First-principles data

Calculations on YB [Pnma] with r2SCAN yield an average Y Bader charge of 1.30 e and an average B Bader charge of -1.30 e.